DFT results

reaction Ru(Me-amd)2(CO)2* → Ru(CH3NC(CH3)NCH2)(Me-amd)(CO)2* + H* on Ru(10-15) precovered with 11.8 H per nm², 1.69 nm² cell, Me-amd: N,N'-dimethylacetamidinate / harmonic transition-state theory on optB88-vdW//rev-vdW-DF2 (remark: the same calculation in rev-vdW-DF2 missed its lab check on clean surfaces' barriers; any barrier to entering the layer is left out; may be too fast, as any rise to the separated fragments isn't counted) / log10(reaction probability per collision from the gas) at 300 °C, site blocking by the layer ignored 0.0
Hf(NMe2)4 adsorbed on bare diamond(100), with symmetric dimers (2×1), coverage 0.99 per nm², reacted: split into HfC8H23N4 (on C) and H (on C), 1 C-H bond opened / HSE06-D3//r2SCAN+rVV10 (remark: the same calculation in r2SCAN+rVV10 missed its lab check; other products may be lower) / energy change on reactive adsorption of the gas-phase molecule (negative if exothermic) -6.66 eV
wurtzite aluminum nitride, Li on the Al site neighboring Sc on the Al site (Li_Al–Sc_Al), charge -2, atom: Li with 4 N at 2.00 to 2.06 Å, part of the defect / PBEsol ΔSCF on r2SCAN geometries (remark: such values missed their lab check, which had only other elements) / Li 1s XPS chemical shift vs. Li on the Al site (q = -2) 0.07 eV
amorphous InGaZnO4 quenched at 3 K/ps, In atom (bonded to 5 O; 3.79 Å from the defect) at interstitial H (charge -1; as H on metal; nearest metals Zn at 1.6 Å, Ga at 1.7 Å, Zn at 3.0 Å, Ga at 3.2 Å and In at 3.3 Å) / r²SCAN (remark: such values missed their lab check, which had only other elements; a learned potential made the glass; usually not the lowest form at this charge) / ¹¹⁵In quadrupole coupling C_Q (eQV_zz/h) 190 MHz / η (EFG) 0.62
a free-standing (112) film of 8 cation layers cut from tetragonal (P42/nmc) Hf0.5Zr0.5O2, indexed on a 3.6 × 3.6 × 5.2 Å cell, Hf and Zr in alternate planes, with 1 × (O replaced by 2 Cl) on each face per 37 Å² cell / r2SCAN+rVV10 (remark: not checked against measurements; it may have no barrier to the lower form; only metastable) / relative change in interlayer spacing from the bulk value for cation layers 7 and 8 (layer 1 at the face with the higher vacuum level) -10.1 %
4H-silicon carbide [P63mc], Al on the Si site neighboring B on the Si site (Al_Si–B_Si), 4H polytype, charge 0, on the Si site with 4 C at 1.88 to 1.89 Å and the Si site with 4 C at 1.89 to 1.90 Å, atom: C with 1 B at 1.60 Å, 2 Si at 1.88 Å and 1 Al at 2.05 Å, 1.6 Å from the defect / r2SCAN ΔSCF (remark: such values missed their lab check) / C 1s BE shift due to initial-state effects, relative to the same lattice site in the pristine bulk -0.05 eV
hafnium orthosilicate [I41/amd], Al on the Si site neighboring Y on the Hf site (Al_Si–Y_Hf), charge -1, spin 1/2, about Cs symmetry, nucleus: Hf with 8 O at 2.02 to 2.30 Å, 4.47 Å from the atom with the most spin / r2SCAN on HSE06 geometries (remark: the isotropic part lacks core polarization) / ¹⁷⁷Hf isotropic hyperfine parameter a_iso -1.85 MHz / axial part (A∥ − A_iso)/2 of the ¹⁷⁷Hf hyperfine tensor -0.06 MHz
Al4Sb3As [P-43m], Sn on Sb's site, an ordered alloy / r2SCAN+rVV10 / Bader charge of the Sn atom in charge state 0 -1.63 e / Bader charge of the Sn atom in charge state -1 -1.96 e